DFT results

Task: estimate the r²SCAN result for Mo (+0.8% biaxial strain in the (001) plane).
Answer: (ρλ)_ab 6.351 10⁻¹⁶ Ω m², c-axis resistivity–mean free path product 6.330 10⁻¹⁶ Ω m², elastic strain energy 3.409 meV atom⁻¹ and average in-plane stress (tensile positive) 4.213 GPa

Task: estimate the GGA-PBEsol result for ordered Nb0.5Ta0.5Al (I4/mmm).
Answer: (ρλ)_ab 14.79 10⁻¹⁶ Ω m² and c-axis resistivity–mean free path product 8.403 10⁻¹⁶ Ω m²

Task: estimate the r²SCAN result for the Co-Rh-Al compound CoRhAl3 (P3m1).
Answer: (ρλ)_ab 8.159 10⁻¹⁶ Ω m², c-axis resistivity–mean free path product 11.12 10⁻¹⁶ Ω m², Poisson's ratio (Voigt–Reuss–Hill average) 0.290, vL (polycrystal) 6.742 km/s, polycrystalline transverse sound velocity 3.667 km/s and Debye characteristic temperature from elastic data 501.2 K

Q: What does GGA-PBEsol give for the Ta-Al compound TaAl2 (I4/mmm)?
A: The (ρλ)_ab is 9.299 10⁻¹⁶ Ω m² and the c-axis resistivity–mean free path product is 7.467 10⁻¹⁶ Ω m².

Q: What does GGA-PBEsol give for the Nb-Ga compound NbGa3 (I4/mmm) (-0.75% biaxial strain in the (001) plane)?
A: The (ρλ)_ab is 53.44 10⁻¹⁶ Ω m², the c-axis resistivity–mean free path product is 33.95 10⁻¹⁶ Ω m², the elastic strain energy is 1.892 meV atom⁻¹ and the average in-plane stress (tensile positive) is -2.688 GPa.

Task: estimate the GGA-PBEsol result for WMoSi (tungsten molybdenum silicide) (R3m).
Answer: (ρλ)_ab 5.975 10⁻¹⁶ Ω m² and c-axis resistivity–mean free path product 7.458 10⁻¹⁶ Ω m²

Q: What does r²SCAN give for ε-HfH2 (+1.6% biaxial strain in the (001) plane, other dimensions held)?
A: The (ρλ)_ab is 19.78 10⁻¹⁶ Ω m², the c-axis resistivity–mean free path product is 19.24 10⁻¹⁶ Ω m², the elastic strain energy is 4.887 meV atom⁻¹ and the average in-plane stress (tensile positive) is 5.497 GPa.

Task: estimate the GGA-PBEsol result for the Sc-Ag compound ScAg2 (I4/mmm) (on the lattice of ScCu2).
Answer: (ρλ)_ab 13.19 10⁻¹⁶ Ω m² and c-axis resistivity–mean free path product 17.56 10⁻¹⁶ Ω m²